First-principles data

Task: estimate the DFT (PBEsol) result for the (110) face of Ta2ReRu in No. 225 (6.8 Å slab) (remark: doubtful: it includes the strain energy of another functional's geometry).
Answer: surface energy 2.9 J/m²

Q: What does DFT (PBEsol) give for the (010) face of PtCu3 in No. 12 (8.1 Å slab)?
A: The surface energy is 2.0 J/m².